First-principles data

PBEsol run on PdV (Pm-3m) finished: E_form = 0.05 eV atom⁻¹
r2SCAN run on RuAgO3 (Pmmm) finished: E_form = -0.78 eV atom⁻¹
PET-MAD-S 1.6 (machine-learned potential) run on BeCd3Te3S (Cm) finished: E_form = -0.62 eV atom⁻¹
HSE06 run on MgCu4Zn2Ga (P4/mmm) finished: E_form = -0.13 eV atom⁻¹
r2SCAN run on LiRuBr4 (I-4) finished: E_form = -0.68 eV atom⁻¹
r2SCAN run on Ti2SiSb3 (P-4m2) finished: E_form = -0.39 eV atom⁻¹
PET-OMat-S (machine-learned potential) run on V4GaGeC2 (P-6m2) finished: E_form = -0.54 eV atom⁻¹
PBEsol run on WPt2Cu (P4/mmm) finished: E_form = -0.28 eV atom⁻¹
PBEsol run on MgPb3S4 (C2/m) finished: E_form = -0.76 eV atom⁻¹
HSE06 run on Au2Ag3 (R-3m) finished: E_form = -0.03 eV atom⁻¹
r2SCAN run on ordered CsYMg0.5Cd0.5Se3 (Amm2) finished: E_form = -1.74 eV atom⁻¹
revTPSS run on Rb3AgTe (P6_3/m) (remark: doubtful: it includes the strain energy of another functional's geometry) finished: E_form = -0.51 eV atom⁻¹
LDA run on Zr2Rh6B (Fm-3m) finished: E_form = -0.87 eV atom⁻¹
PET-MAD-S 1.6 (machine-learned potential) run on PbMg2ZnSe4 (Pm) finished: E_form = -1.01 eV atom⁻¹
LDA run on Nb6Ga2C (P4/mmm) (remark: doubtful: it includes the strain energy of another functional's geometry) finished: E_form = -0.24 eV atom⁻¹
LDA run on Hf2TaVS4Se4 (C2/m) (remark: doubtful: it includes the strain energy of another functional's geometry) finished: E_form = -1.14 eV atom⁻¹